[r2SCAN+SOC] Nb-W-Mo compound NbW3Mo2 (space group P4/mmm), (101) surface plane, film 12.0 angstroms in thickness: mean density of states in a window of roughly ±0.2 eV centred on E_F = 0.601 states/eV per atom
[MACE-MPA-0 (machine-learned potential)] SnGe2Si4 (space group C2), substitutional P impurity at the Si site (site 2 of 8), 1 in every 16 substituted: energy of substitution = -0.06 eV